rev-vdW-DF2//r2SCAN+rVV10 predicts that bis(ethylcyclopentadienyl)ruthenium adsorbed on a full inhibitor layer of (dimethylamino)trimethylsilane (bound by SiMe3(NMe2) + H* → SiC3H9* + C2H7N; 3.1 per nm²), less one molecule per cell, on (-111) facet of monoclinic HfO<sub>2</sub> bearing 2.3 terminal and 2.3 bridging hydroxyl (OH) groups per square nanometer (simulation cell cross-section 1.31 nm²) (remark: not checked against measurements; the reference layer relaxed to a lower form) has a molecular adsorption energy (negative if bound) of -0.43 eV.
rev-vdW-DF2//r2SCAN+rVV10 gives tricarbonyl(1,3-cyclohexadiene)ruthenium adsorbed on a full inhibitor layer of 3-hexyne (bound by hexyne → C6H9* + ½ H2; 2.8 per nm²) on pristine TiN(100) (simulation cell cross-section 1.78 nm²) (remark: not checked against measurements) a molecular adsorption energy (negative if bound) of -0.36 eV.